DFT results

Task: estimate the r2SCAN-D4/SMD//B3LYP-D4 result for Ge–Ge bond rupture on H₂O attack in aqueous medium (germanium represented by the cluster Ge(GeH3)(OH)2–GeH3) (+4 explicit H2O, pure H2O, associative) (remark: this method missed its lab check; the change with temperature is unreliable; ωB97M-V's barriers for Ge and SiGe are far above those from measured etch rates).
Answer: log10 of the Eyring rate per bond in s⁻¹ (80 °C, in pure water) -6.2 and log10 of the Eyring rate per bond in s⁻¹ (160 °C, in pure water) -4.6